orthorhombic NaNi$_{34}$Zn$_{23}$GaGe$_5$ (Cmmm, no. 65) by r2SCAN meta-GGA → shear modulus 69 GPa, Young's modulus 182 GPa